Simulation summary

compound & symmetry & functional & remark & result & experimental value \\
\hline
Sr3Fe2O5F2 & I4/mmm & r2SCAN+U & - & largest site-resolved magnetic moment 3.78 μB; magnetization 0.00 T; min(E_non-FM) − EFM -316 meV per magnetic atom & - \\
KGd3O2NI3 & C2/m & r2SCAN+rVV10 & - & largest site-resolved magnetic moment 6.83 μB; magnetization 0.00 T; min(E_non-FM) − EFM -7 meV per magnetic atom & - \\
MgFe2O4 & P2/c & DFT (r2SCAN) & - & largest site-resolved magnetic moment 3.79 μB; magnetization 0.00 T; min(E_non-FM) − EFM -322 meV per magnetic atom & MgFe2O4 (spinel, Fd-3m): ordered moment = 2.48 μB (for Fe, Fe3+ on octahedral B site, 14 mol% Mg on A sites, neutron diffraction), saturation magnetisation = 0.138 T (298 K) \\
CsTa14Nb4W16S4 & P4/mmm & DFT (r2SCAN) & the magnetic order is undecided & largest site-resolved magnetic moment 0.13 μB; magnetization 0.02 T; absolute DOS spin polarization at EF 8 %; min(E_non-FM) − EFM 0.0 meV per magnetic atom & - \\
Sr4RuO6 & R-3c & r2SCANh & - & largest site-resolved magnetic moment 1.21 μB; magnetization 0.00 T; min(E_non-FM) − EFM -5 meV per magnetic atom & - \\
AlRuO4 & I4_1md & DFT (r2SCAN) & - & largest site-resolved magnetic moment 1.41 μB; magnetization 0.00 T; min(E_non-FM) − EFM -154.1 meV per magnetic atom & - \\
Sr2BeSi & R3m & DFT (r2SCAN) & - & largest site-resolved magnetic moment 0.05 μB; magnetization 0.01 T; absolute DOS spin polarization at EF 28 %; min(E_non-FM) − EFM 7 meV per magnetic atom & - \\
Th2C & R-3m & r2SCAN+D4 & - & largest site-resolved magnetic moment 0.04 μB; magnetization 0.02 T; absolute DOS spin polarization at EF 7 % & - \\